Simulation summary

| compound | space group | system | experiment | functional | result |
|---|---|---|---|---|---|
| ScRh$_2$Sb | #225 | - | - | DFT (r2SCAN) | formation energy -0.82 eV atom⁻¹ |
| V$_2$O$_5$ | #9 | - | V2O5 (Pmmn): bulk modulus = 50 GPa | r²SCAN+rVV10 | bulk elastic modulus 42 GPa |
| CaPbTe2 | P4/mmm | - | - | DFT (r2SCAN) | ε$_∞$ 13.44 |
| Na$_3$AsTe$_3$ | #160 | - | - | DFT (r2SCAN) | theoretical density 3.68 g cm⁻³; energy relative to competing phases 50 meV per atom; cohesive energy of the solid 2.54 eV atom⁻¹ |
| Li$_2$GeI$_4$ | #164 | - | - | DFT (r2SCAN) | magnetic moment per atom 0.00 μB/atom |
| Pb(SCN)Cl | #2 | - | - | DFT (r2SCAN) | theoretical density 4.35 g cm⁻³; cohesive energy of the solid 4.27 eV atom⁻¹ |
| MgHf$_2$N$_3$ | #160 | wavelength: 633, thickness: 10 | - | DFT (PBEsol) | colour coordinate b* 6; CIELAB chroma C*$_{ab}$ 10; solar absorptivity of a planar surface 58 %; T$_{vis}$ (daylight, 10 nm thick film) 41 %; width of the hyperbolic energy window 1.11 eV; reflectance difference between polarizations at 633 nm 24 points |
| ZrRh | #63 | - | - | DFT (PBEsol) | temperature coefficient of the phonon-limited resistivity at 300 K 0.35 % per K |
| demicheleite-(I) (BiSI) | Pnma | - | density = 6.6 g/cm³ (paraelectric phase I) | r²SCAN+rVV10 | theoretical density 6.59 g cm⁻³ |
| dolomite-type SrSn(BO$_3$)$_2$ | #148 | - | - | DFT (r2SCAN) | m$_e$* 0.66 m₀ |
| KHoTi$_2$O$_6$ | #26 | - | - | DFT (r2SCAN) | formation energy -3.33 eV atom⁻¹ |
| demicheleite-(Cl) (BiSCl) | Pnma | - | density = 6.04 g/cm³ (298 K, X-ray) | optB88-vdW | theoretical density 5.84 g cm⁻³ |
| Sr$_2$ZnGaS | #160 | - | - | phonons alone in PBEsol, at 300 K | electron MFP at 300 K 6.1 nm |
| ScCuAs2 | No. 129 | - | - | DFT (PBEsol) | magnetic moment per atom 0.00 μB/atom |
| Sr$_2$Pb$_2$BrCl$_7$ | #6 | - | - | r²SCAN+rVV10 | formation energy -2.13 eV atom⁻¹ |
| NaGa$_3$ | #119 | - | - | DFT (r2SCAN) | formation energy -0.12 eV atom⁻¹ |
| Li$_7$O$_2$BrCl$_2$ | #139 | - | - | DFT (r2SCAN) | ε$_∞$ 3.04; lowest Γ-point optical vibrational wavenumber 86 1/cm; ω$_{max}$(Γ) with LO–TO splitting 624 1/cm; lowest IR-active phonon frequency 86 1/cm; static birefringence 1.32 |
| K3OI | Pm-3m | - | - | r²SCAN+rVV10 | formation energy -1.44 eV atom⁻¹ |
| LiTlS | #129 | - | - | r²SCAN+rVV10 | average in-plane hole effective mass 0.67 m₀ |
| cubic SnWO$_4$ | - | - | - | r²SCAN, of the electrons alone, at long wavelengths | birefringence magnitude 0.000; index of refraction 2.062 |
| Ti$_5$Si$_3$O | #193 | - | - | DFT (r2SCAN) | theoretical density 4.64 g cm⁻³; energy relative to competing phases -54 meV per atom; cohesive energy of the solid 5.79 eV atom⁻¹; electronic density of states at the Fermi level N(E$_F$) 0.53 per eV per atom |
| Lu$_2$GeI$_2$ | #166 | - | - | vdW-DF3-opt2 | magnetic moment per atom 0.00 μB/atom |
| CsCdBi | P63/mmc | - | - | HSE06 with spin-orbit coupling | HSE06+SOC band gap 0.48 eV; topological bandgap E$_g$,topo (HSE06) 0.48 eV |
| Mg$_5$Pd | #123 | - | - | DFT (r2SCAN) | formation energy -0.24 eV atom⁻¹ |
| Hg$_2$PCl$_2$ | #12 | - | - | the Wannier-Mott model (on r²SCAN's masses and permittivity) | exciton radius in the hydrogenic Wannier-Mott model 10.0 Å; exciton binding energy E$_b$ (Wannier–Mott model) 0.114 eV |
| 3R-AgFeO$_2$ | - | - | - | r²SCAN, averaged at 300 K | average hole effective mass 1.757 m₀ |
| AcTeBr | #59 | - | - | r²SCAN+D4 | magnetic moment per atom 0.00 μB/atom |
| BaCaNb$_4$O$_8$ | #11 | - | - | DFT (r2SCAN) | magnetic moment per atom 0.00 μB/atom |
| Li$_3$In | #123 | - | - | DFT (LDA) | formation energy -0.26 eV atom⁻¹ |
| ScCo$_2$B$_2$ | #139 | - | - | DFT (r2SCAN) | room-temperature resistivity 11.9 micro-ohm cm |
| Mg$_2$Pd$_5$Ga$_3$ | #166 | - | - | DFT (PBEsol) | magnetic moment per atom 0.00 μB/atom |
| Na$_3$AuSe$_2$ | #167 | - | - | hybrid DFT (HSE06) | calculated electronic band gap 2.93 eV |